First-principles data

Formula  Case  Theory  Shortest Ru-Ru bond length at the adsorbate/surface interface [Å]  Minimum adsorbate–surface C–Ru distance [Å]  Minimum adsorbate–surface H–Ru distance [Å]  Longest Ru-C bond length in the adsorbate [Å]  max. C-C bond length (adsorbate) [Å]  Intra-adsorbate C–H bond length [Å]
Ru(dmpd)2 adsorbed on Ru(10-15) precovered with 5.9 CO per nm²  1.69 nm² cell, dmpd: 2,4-dimethylpentadienyl  rev-vdW-DF2  2.71  2.15  1.91  2.28  1.52  1.21